Simulation summary

- non-crystalline SiO2 carrying 4.1 OH per nm² of surface, C atom (in C7H20NSi, which has no bond to the surface; bonded to 3 H and Si; one of 3 alike) of reacted SiMe3(NEt2) (turned into C7H20NSi (with H from the slab, with no bond to the surface)), areal coverage of 0.69 per square nanometer: r2SCAN ΔSCF on r2SCAN+rVV10 geometries (remark: its lab check passed, but had no case like this; one small patch, and a learned potential made the glass; the surface is metastable, as it has a lower form; other products may be lower) core-level C 1s binding energy (from the vacuum level of the adsorbate-free surface, calibrated to one measured line) 290.05 eV
- aqueous conversion of [Mn(NH3)(H2O)6]²⁺ (pentagonal bipyramidal, sextet) to [Mn(NH3)(H2O)4]²⁺ (trigonal bipyramidal, sextet), water gained or lost referenced to the liquid: ωB97M-V/SMD//B3LYP-D4 with no outer waters (remark: not checked against measurements) standard Gibbs energy change at 25 °C -8.1 kJ/mol
- Si-O hydrolysis in Si(NHSiH3)(OSiH3)(OH)-OSiH3 (SiON cluster model, aqueous, H3PO4-assisted), 3 additional explicit water molecules, 1 M etchant, associative mechanism: ωB97M-V/SMD//B3LYP-D4 (remark: this method missed its lab check) Gibbs energy of the third intermediate relative to the separated reactants (adduct, 25 °C) 77.6 kJ/mol, Gibbs energy of the fourth transition state relative to the separated reactants (Si-O breaks, 25 °C) 77.7 kJ/mol, Gibbs energy of the product complex relative to the separated reactants (25 °C) 41.8 kJ/mol
- CH3C(CH3)N adsorbed on the Mo(110) surface: r2SCAN+rVV10//rev-vdW-DF2 (remark: the same calculation in rev-vdW-DF2 missed its lab check) formation energy (against CH4(g), NH3(g) and H2(g)) 0.91 eV
- the aqueous cleavage of the Si-N bond of Si(OH)3-NHSiH3 (a cluster model of silicon nitride) by water (helped by HF), 3 further explicit waters, etchant at 1 mol/L, associative path: ωB97M-V/SMD//B3LYP-D4 (remark: this method missed its lab check; the change with temperature is unreliable; ωB97M-V's Si-N barriers are far below those from measured etch rates) Gibbs energy barrier at 80 °C (largest rise from the reactants or any minimum reached first, even off the path) 61.1 kJ/mol, log10 of the Eyring rate per bond in s⁻¹ (80 °C, 1 mol/L of etchant) 3.8
- a-Si3N4 with an areal density of 4.3 per nm² for NH2 and 4.3 per nm² for NH, reaction [C2H3O2]* + TiCl4 → Cl* + [C2H3O2]TiCl3 at a full inhibitor layer of acetic acid (bound by AcOH + NH2* → C2H3O2* + NH3; 4.3 per nm²), at a gas pressure of 10 Pa, in a 1.16 nm² simulation cell: transition-state theory on optB88-vdW//r2SCAN+rVV10 (remark: not checked against measurements; its edge-sharing tetrahedra may be unusually reactive; one patch of a glass that a learned potential made; the slab has a lower form; with estimated vibrations) log10 of the net rate per site in s⁻¹, ignoring competing reactions (150 °C) -6.3, log10 of the net rate per site in s⁻¹, ignoring competing reactions (250 °C) -5.1, log10 of the net rate per site in s⁻¹, ignoring competing reactions (350 °C) -4.3
- amorphous InGaZnO4 (cooled at 3 K/ps), O atom (bonded to 1 In and 2 Ga at 1.87 to 2.23 Å), defect-free, quenched sample 7: r²SCAN (remark: such values missed their lab check; a learned potential made the glass) quadrupole coupling C_Q of ¹⁷O 6.28 MHz, field-gradient asymmetry η 0.58
- Se⁺ production in the gas phase through e⁻ + SeH → Se⁺ + H + 2e⁻: CCSD(T)//ωB97X-D3(BJ) (remark: not checked against measurements) thermochemical threshold energy at 0 K 12.76 eV